Calculated properties

| formula | symmetry | system | method | calculated band gap [eV] |
|---|---|---|---|---|
| tetragonal Bi$_3$Pd$_4$ (101) | No. 139 | 10.4 Å film | HSE06 | 0.00 |
| hexagonal Sn$_2$Ga$_3$CoLa$_3$ (10$\bar{1}$0) | No. 189 | 19.2 Å film | r2SCAN | 0.00 |
| tetragonal CuTiGeSi | No. 129 | - | HSE06 | 0.00 |
| Pd6AuSb2 | C2/m | (010) surface, 4.1 Å film | HSE06 | 0.00 |